First-principles data

* rhombohedral Ba$_{2}$BiTaO$_{6}$: r2SCAN hole mass in the heaviest direction 0.53 mₑ, holes' distance to the next band at their edge 1.90 eV, electrons' least distance to the next band, among the states near their edge 0.36 eV, holes' least distance to the next band, among the states near their edge 1.47 eV, distance from the electrons' edge to the other spin's 0.00 eV, distance from the holes' edge to the other spin's 0.00 eV